Calculated properties

formula  space group  method  ΔHf [eV/atom]
Ga4N3F3  Cm  SevenNet-0 (machine-learned potential)  -1.1
BaCa2Zn2CdSn  R3m  HSE06  -0.3